Computed values

When GeSiO4 in Cmmm is calculated with LDA, the formation enthalpy is -2.53 eV/atom.
We ran PBEsol on Pb₆Mg₄Se₄TeS₅ in Pm and found that its formation enthalpy is -0.78 eV/atom.